wurtzite AlN (P63mc), Ge on Al's site, charge -1, no free-carrier scattering, 1e20 defects/cm³, averaged over directions by PBEsol (partly with r2SCAN force constants) + T-matrix and Boltzmann transport (remark: the same calculation in r2SCAN missed its lab check on dopants that give free carriers; the defect's scattering is probably a little low) → thermal conductivity (lattice part, 200 K) 122 W m⁻¹ K⁻¹, thermal conductivity (lattice part, 400 K) 79.7 W m⁻¹ K⁻¹, thermal conductivity (lattice part, 600 K) 60.7 W m⁻¹ K⁻¹
α-quartz SiO2, Zn_Si center, charge -1, spin 1/2, about C2 symmetry, nucleus: Zn with 4 O at 1.84 to 1.86 Å, part of the defect, 1.84 Å from the atom with the most spin by r2SCAN on HSE06 geometries (remark: the isotropic part lacks core polarization) → isotropic hyperfine coupling constant of ⁶⁷Zn -47.5 MHz, b(⁶⁷Zn) (hyperfine convention A∥ = a + 2b) -18.1 MHz
CH2CH2OH adsorbed on Mo(110) precovered with 10.7 F per nm², 1.12 nm² cell by RPBE//rev-vdW-DF2 (remark: the same calculation in rev-vdW-DF2 missed its lab check on clean surfaces; the layer has a lower arrangement that the search missed) → formation energy taking CH4(g), H2O(g) and H2(g) as reference states 2.19 eV, adsorption energy penalty vs. the clean surface (positive = weaker binding) 0.00 eV
gas-phase formation of SiHCl2SiCl3 and SiCl4 from SiHCl3 and Si2Cl6 by silylation by r2SCAN-D4//ωB97X-D3(BJ) (remark: not checked against measurements) → activation enthalpy at 298 K relative to the separated reactants on the singlet surface 286.0 kJ mol⁻¹
F_O defect in a-In-Zn-O (In/Zn = 1/2), site average by DFT-r2SCAN (remark: a learned potential made the glass; not checked against measurements; some sites trap no further electrons; some of its traps are shallow in r2SCAN, and may ionise in a larger cell) → Ec − ε(+/−) -1.15 eV
P21/c Hf0.5Zr0.5O2 with 6.25% of the cations replaced by Gd, charge-balanced by O vacancies at 1.56% site concentration, +2% biaxial strain relative to the polar phase's (111) plane, lowest-energy orientation for this phase, one Hf15Zr15Gd2O63 SQS cell by r2SCAN+rVV10 → effective coordination number around O 3.3, average bond length of O 2.132 angstrom
am-InGaZnO4, O atom (bonded to 1 In, 1 Ga and 2 Zn; 3.44 Å from the defect) at an O vacancy (charge 0; the missing O was bonded to 3 In; nearest metals In at 1.7 Å, In at 1.8 Å, In at 2.1 Å, Zn at 3.1 Å and In at 3.2 Å) by LAK on r2SCAN geometries (remark: such values missed their lab check; a learned potential made the glass) → NQCC C_Q for ¹⁷O 2.60 MHz
Al(CH3)F(ads) → Al(CH3)(ads) + F(ads) on Al-terminated Al3Ti(110) by RPBE//rev-vdW-DF2 → forward barrier Ea,fwd, referenced to the adsorbed reactant 0.50 eV
zinc-blende InP, (V_In + V_P) complex, charge -1, spin 1/2, about C3v symmetry, nucleus: P with 4 In at 2.53 to 2.61 Å, 2.53 Å from the atom with the most spin, mean of 6 alike by PBEsol on HSE06 geometries (remark: this charge is never the stable one; the isotropic part lacks core polarization; in a test radical the isotropic part was over 25% off the all-electron value) → ³¹P Fermi contact hyperfine constant 10.1 MHz, b(³¹P) (A∥ = a + 2b) 5.99 MHz
amorphous Si3N4 with 4.3 NH2 and 4.3 NH per nm², carrying the product of N-H* + MoO2Br2 → N-MoO2Br* + HBr, reaction MoO2Br* + H2 → MoHO2* + HBr, 1.16 nm² cell by HSE06-D3(BJ)//r2SCAN+rVV10 (remark: not checked against measurements; its edge-sharing tetrahedra may be unusually reactive; one patch of a glass that a learned potential made; the precursor's own reaction is doubtful; the slab has a lower form) → activation barrier relative to the adsorbed state 1.03 eV, transition-state energy relative to the separated reactants 0.90 eV, reaction energy including product desorption, relative to the separated reactants 1.34 eV
NH2 adsorbed on bare wurtzite ZnO(10-10), coverage 0.75 per nm², intact by r2SCAN+rVV10 (remark: a self-trapped state could be lower; the gap nearly closes, so it's sensitive to the cell and method) → net atoms-in-molecules (Bader) charge on the adsorbate -0.50 e, adsorption-induced change in vacuum level, ΔE_vac -0.17 eV, modulus of the adsorbate's Hirshfeld-projected spin magnetic moment 0.00 Bohr magnetons
tetragonal PbTiO3, Al_i center by DD-RSH-CAM (remark: this charge state isn't settled) → shortest Al–O bond length, q = +3 1.78 angstrom, shortest Al–O bond length, q = +2 1.78 angstrom